Simulation summary

With r²SCAN, we obtain for a nanosheet of Mo1 S4 W1 (ε_yy = +1.5%, other strain components zero, y in-plane and ⊥ shortest lattice vector) an ionization energy of 6.0 eV. Calculations on a nanosheet of Ge1 Hg1 Te2 (in-plane ε_xx = ε_yy = +2.4%) with RPBE (remark: doubtful) yield an ionization energy of 5.4 eV. With LDA, we obtain for a nanosheet of S8 Sn3 Zr1 an ionization energy of 6.8 eV. Calculations on a sheet of SiPS3 with HSE06@PBE yield an ionization energy of 5.8 eV.